First-principles data

rev-vdW-DF2 gives SnSe2 (R-3m) a C44 of 6.08 GPa and a Poisson's ratio (Voigt–Reuss–Hill average) of 0.269.